Calculated properties

With r²SCAN, we obtain for the inversion domain boundary of the type IDB* on (10-10) in GaN in P63mc (under 2% tensile biaxial strain in the plane, repeated every 30 Å) (remark: not checked against measurements; a shift away from the gap comes only from the repetition) a calculated bandgap narrowing of -0.024 eV, a ΔE_VBM (E_VBM minus that of the perfect crystal) of -0.006 eV and a conduction band minimum relative to that of the pristine bulk of 0.018 eV.

With r2SCAN on HSE06 geometries, we obtain for Mn on Si's site in 4H-SiC in P63mc (4H polytype, charge 0, spin 3/2, on the hexagonal site of Si, about C3v symmetry, nucleus: C with 3 Si at 1.84 to 1.85 Å and 1 Mn at 2.00 Å, 2.0 Å from the atom with the most spin) (remark: may be spin-contaminated; in a test radical the isotropic part was over 25% off the all-electron value) a ¹³C isotropic hyperfine parameter a_iso of 3.89 MHz and a dipolar ¹³C hyperfine coupling constant T (A∥ = a_iso + 2T) of 3.30 MHz.

Calculations on carbon diffusing interstitially in W (path: the lowest for long-range travel) with GGA-PBEsol (remark: this method missed its lab check) yield a lowest principal component of the activation elastic dipole tensor, transition state minus the orientation average of the ground state (positive if the crystal expands) of -8.1 eV, a second-largest eigenvalue of the migration dipole tensor P_sad − ⟨Pgs⟩, ground state averaged over its orientations, positive sign for dilation of 7.7 eV and a max. principal value of the migration dipole tensor, transition state minus orientational average of the ground state (> 0 for expansion) of 7.7 eV.

With r2SCAN+rVV10, we obtain for antipolar orthorhombic (Pbca) ZrO2 with La on 3.12% of the cation sites, Y on 3.12% of the cation sites and compensating vacancies on 1.56% of the O sites (stress-free, one quasi-random Zr30LaYO63 cell) (remark: not checked against measurements) a shortest lattice parameter of the pseudocubic cell of 5.049 angstrom, an intermediate pseudocubic lattice constant of 5.117 angstrom and a maximum pseudocubic lattice parameter of 5.279 angstrom.

With GGA-PBEsol, we obtain for polar orthorhombic (Pca21) HfO2 with Gd on 12.5% of the cation sites and Ta on 12.5% of the cation sites (stress-free, one quasi-random Hf24Gd4Ta4O64 cell, uniform polarization reversal through the tetragonal structure) (remark: not checked against measurements) a polarization switching barrier of 49.7 meV per formula unit, an energy offset of the reversed-polarization state from the starting state, without dopant migration of -3.3 meV per formula unit and a Ps along c (ΔP/2) of 53.3 μC cm⁻².

Calculations on AlH(CH3)Cl(ads) → AlH(CH3)(ads) + Cl(ads) on IrAl(110) with mixed Al/Ir termination with optB88-vdW//rev-vdW-DF2 (remark: this method puts whole depositions too far uphill; a bond is so stretched that an adsorbate may be little more than its pieces) yield a ΔE_rxn (species adsorbed separately) of 0.31 eV.

Calculations on the gas-phase reaction Ir(EtCp)(chd) + H2 → IrH(chd) + EtCpH (chd: 1,3-cyclohexadiene) with CCSD(T)//PBE0-D3(BJ) (remark: not checked against measurements) yield a reaction enthalpy ΔHr at T = 298 K of 254.3 kJ/mol.

With HSE06 on r2SCAN geometries, we obtain for an O atom (bonded to 2 In and 1 Zn; 3.39 Å from the defect) at an O vacancy (charge +2; the missing O was bonded to 3 In; nearest metals In at 2.5 Å, In at 2.5 Å, In at 2.5 Å, In at 3.3 Å and Zn at 3.4 Å) in amorphous In-Ga-Zn oxide (In:Ga:Zn = 2:1:2) (remark: such values missed their lab check; a learned potential made the glass; includes a lasting rearrangement of the glass) a ¹⁷O quadrupole coupling constant (C_Q) of -3.40 MHz.

Calculations on the gas-phase reaction InCl(OiPr)2 → In(OiPr)2 + Cl with CCSD(T)//PBE0-D3(BJ) (remark: not checked against measurements) yield a BDE_298 of 370.8 kJ/mol.

With HSE, we obtain for Au on Al's site in zinc-blende AlAs in F-43m a ZPL (e⁻ capture at q = 0) of 1.28 eV, a Franck-Condon shift dFC for capture of an electron by a center of charge 0 of 0.18 eV, an average vibrational quantum for electron capture by a centre of charge 0 of 33 meV, a lower-bound Huang-Rhys factor for capture of an electron by the defect with charge 0 of 5.4, a classical energy barrier to non-radiative electron capture by the defect in charge state 0 of 1.68 eV and a free-to-bound emission peak (radiative electron capture, initial q = 0) of 1.10 eV.

Calculations on the transition state of the gas-phase ligand exchange WBr5 + Si2H6 → WHBr4 + SiH3SiH2Br (doublet path) with ωB97X-D3(BJ) yield an imaginary frequency magnitude of 122 cm^-1, a W–Si bond length (additional bond between the reactants) of 3.18 angstrom, a Mayer bond order of the additional W–Si bond between the two reactants of 0.17, a Hirshfeld partial charge summed over the first reactant's atoms of 0.00 e and a fragment spin population of reactant 1 of 1.00.

Calculations on an O atom (bonded to 2 In and 1 Ga; to 3 In and 1 Ga without the defect; 3.80 Å from the defect) at interstitial H (charge -1; as a hydroxyl; nearest metals Zn at 2.3 Å, Ga at 2.4 Å, In at 2.6 Å, In at 2.6 Å and In at 2.9 Å) in amorphous phase of In-Ga-Zn-O with 10:1:1 cation stoichiometry with HSE06 on r2SCAN geometries (remark: such values missed their lab check; a learned potential made the glass; it may ionize in a larger cell; metals trap two of the electrons, and in HSE06 such forms are almost never as stable as charge +1; includes a lasting rearrangement of the glass) yield a ¹⁷O quadrupole coupling constant (C_Q) of 6.15 MHz.

With HSE, we obtain for a hafnium interstitial in monoclinic HfO2 in P2_1/c (N↑ − N↓ equivalent to 1 μB at q = +1 and 0 μB at q = 0, higher-lying local minimum at q = +1) (remark: the host also self-traps holes; such energies were too low in their lab check) an Eem^vert (h⁺ capture, initial q = 0) of 3.88 eV and a vertical absorption energy for exciting a valence band electron to the defect at charge +1 of 5.36 eV.

Calculations on a Ga atom (bonded to 5 O at 1.85 to 2.13 Å) in amorphous Ga2O3 (pristine structure from quench run 2) with HSE06 on r2SCAN geometries (remark: such values missed their lab check; a learned potential made the glass) yield a ⁷¹Ga C_Q of -18.2 MHz.

Calculations on interstitial F in C in Fd-3m (charge +1) with GGA-PBEsol (remark: from a small supercell, whose images affect the defect strongly; rough, as an atom is too loosely held to be harmonic) yield an on-site IFC of F (softest axis) of 5.2 eV/Å², an intermediate principal value of the onsite force-constant tensor Φii of the fluorine atom of 23.5 eV/Å² and an on-site IFC of F (stiffest axis) of 91.2 eV/Å².

Calculations on K/1H-NbS2 monolayer with one upper-face S monovacancy (one K atom, no substrate) (adsorbed from above) with rev-vdW-DF2 (remark: the same calculation in r2SCAN+rVV10 missed its lab check) yield a vertical displacement from the sheet midplane, upward positive of 2.91 angstrom.

Calculations on La on In's site in ZnInGaO4 in R3m (ordered model, neutral, 1e20 defects/cm³, averaged over directions) with HSE06 (partly with r2SCAN force constants) + T-matrix and Boltzmann transport (remark: the same calculation in r2SCAN missed its lab check; the real, disordered material conducts heat much less well; probably a little high, from the phonon mesh) yield a reduction in lattice thermal conductivity at room temperature of 12 % and an excess thermal resistivity at room temperature of 5.3 m K/kW.

Calculations on originally adsorbate-free β-Si3N4(10-10) with 0.8 × 10¹⁴ N atoms/cm² each replaced by 3 F (1.32 nm² surface cell) with r2SCAN+rVV10 (remark: a rebuilt layer, which a real surface needn't reach) yield a vacuum level shift relative to the unmodified surface, referenced to the electrostatic potential deep in the slab of 0.17 eV.

With r2SCAN+rVV10//rev-vdW-DF2, we obtain for the reaction Mo(PhEt)2* + O* → Mo(cyclo[C(CHCH3)CHCHCHCHCH])(PhEt)* + OH* on Mo(110) precovered with 4.6 O per nm² (1.75 nm² cell, PhEt: ethylbenzene) (remark: the same calculation in rev-vdW-DF2 missed its lab check on clean surfaces' barriers; the clean surface's cell may differ in width) a transition-state energy relative to that on the clean surface, both referenced to the gas phase of 0.79 eV.

With binary-encounter-Bethe (BEB) theory on Hartree-Fock orbitals with an ωB97M-V threshold, we obtain for gaseous CHFBr2 (name: dibromofluoromethane) (remark: not checked against measurements) an electron-impact total ionization cross section (TICS) at 12 eV of 0.227 Å², an electron-impact total ionization cross section (TICS) at 15 eV of 1.61 Å², an electron-impact total ionization cross section (TICS) at 20 eV of 3.91 Å², an electron-impact total ionization cross section (TICS) at 30 eV of 7.08 Å², an electron-impact total ionization cross section (TICS) at 50 eV of 9.70 Å² and an electron-impact total ionization cross section (TICS) at 70 eV of 10.2 Å².

With r2SCAN+rVV10, we obtain for one CH4 molecule in low-density amorphous SiO2 network (most favorable site in one cell, center to nearest glass atom 3.45 Å before insertion, shortest contact after insertion 2.93 Å for H–O, no thermal motion) (remark: the glass is a bond-switching model) a 7th highest harmonic eigenfrequency of the guest with the glass immobilised of 1310 cm^-1, a 8th highest harmonic eigenfrequency of the guest with the glass immobilised of 1310 cm^-1, a 9th highest harmonic eigenfrequency of the guest with the glass immobilised of 1300 cm^-1, a 10th highest harmonic eigenfrequency of the guest with the glass immobilised of 140 cm^-1 and a 11th highest harmonic eigenfrequency of the guest with the glass immobilised of 90 cm^-1.

Calculations on hexagonal Lu5NiPb3 in P6_3/mcm (r2SCAN-relaxed structure) with HSE yield an average Fermi velocity of 3.70 ×10⁵ m/s.

Calculations on Si-terminated C54 TiSi2(010) under a thin melt-quenched SiO2 layer (layer of 39 atoms per nm², mean of 2 samples, cut with its top layer 0.72 Å above the next (Ti) layer, 163 Å² surface cell, with a the shortest axis and c the longest) with r2SCAN + Boltzmann transport (remark: this method missed its lab check on pure metals; a learned potential made the layer; the bare face reconstructs in this cell) yield a surface diffuseness 1 − p (0 = fully specular) of 0.787, a surface-scattering contribution to the resistivity–thickness product per surface, thick-film limit, averaged over current directions of 15.22 μΩ cm nm, a thickness-normalized surface resistivity contribution, Δρ·t per surface, thick film, [100] current direction of 15.04 μΩ cm nm and a thickness-normalized surface resistivity contribution, Δρ·t per surface, thick film, [001] current direction of 15.41 μΩ cm nm.

With r2SCAN+rVV10, we obtain for Mg-substituted polar orthorhombic Hf0.5Zr0.5O2 with Mg on 3.12% of cation sites and 1.56% of the O sites vacant to compensate it (uniform switching through the tetragonal structure, (001) film, ε_biax = -1%, one quasirandom Zr16Hf15MgO63 cell) (remark: not checked against measurements) a polarization switching barrier of 51.0 meV per formula unit, an energy offset of the reversed-polarization state from the starting state, without dopant migration of 11.5 meV per formula unit and a Ps along c (ΔP/2) of 52.6 μC cm⁻².